Calculated properties

According to r2SCAN+rVV10 on r2SCAN geometries, (111) cleavage with Sb replacing Cu atoms at the fracture plane in Cu (Fm-3m) (4.52 Sb atoms/nm² (1 per 4 primitive surface cells), charge-neutral supercell, cleaved between atomic layers 2.06 Å apart) (remark: not checked against measurements) has a relaxed W_sep (total for the two surfaces) of 2.22 J/m2.